DFT results

gaseous Li(O2CH)⁺, doublet, rearranged, cation of: (formato)lithium / ωB97X-D3(BJ) / shortest Li–O interatomic distance: 1.781 Å